{"compound": "CH2CHCHCH2O(ads) on Ir(211)", "method": "rev-vdW-DF2", "remark": "this method missed its lab check", "formation energy (against CH4(g), H2O(g) and H2(g)) [eV]": 1.99}
{"compound": "fluorine interstitial defect in a-Ga-Zn-O, Ga/Zn = 2/1", "system": "at a site where it rests at charge -1 as a fluoride ion, with F bonded to Ga at 1.93 Å, Ga at 1.99 Å, Fermi level at the conduction band minimum, against ½F2", "method": "r2SCAN", "remark": "a learned potential made the glass; not checked against measurements; one site in one model", "formation energy (charge -1) [eV]": -3.45}